Simulation summary

According to transition-state theory on optB88-vdW//r2SCAN+rVV10 (no better than guessing on published processes), the initial uptake of MoOF4 after the inhibitor bis(dimethylamino)dimethylsilane (100 Pa; a layer with a one-molecule gap in each cell wherever it stays) on TiN(100) (bare) versus OH-terminated a-SiO$_2$ at 4.1 per nm² (precursor at 10 Pa) (remark: r2SCAN+rVV10 missed its lab check on sticking probabilities; first steps on ideal surfaces, not a film's selectivity; one patch of a glass that a learned potential made; the slab has a lower form; this approach missed its lab check on selectivity) has a log₁₀(r(TiN(100))/r(SiO$_2$)), T = 250 °C of 4.5.